DFT results

formula, space group, functional, result
tetragonal hafnium titanate, I4_1/amd, G0W0@r²SCAN (with r²SCAN's spin-orbit coupling added), calculated E_g^dir (G0W0+SOC) 5.88 eV; smallest vertical gap minus band gap by single-shot GW including spin-orbit effects 0.00 eV
trigonal NiTiTe2, P-3m1, r2SCAN, G 45 GPa; Young's modulus E 107 GPa
orthorhombic Fe5B6, Cmmm, r2SCAN, G 163 GPa; Young's modulus E 399 GPa
ScSiSe3, R-3, HSE06, calculated minimum direct energy gap 2.15 eV